Simulation summary

According to ωB97M-V/SMD//B3LYP-D4 with no outer waters, [Ca(SO₄)(OH)(H₂O)₅]⁻(aq) (distorted pentagonal bipyramidal, singlet, ligand bound by 1 sulfuryl O; ligand, in any protonation state: sulfate) has a Wiberg bond order from Ca to the ligand's sulfuryl O of 0.08, a lowest Wiberg bond order from Ca to water of 0.04, a highest Wiberg bond order from Ca to water of 0.07 and a Wiberg bond order from Ca to hydroxide of 0.05.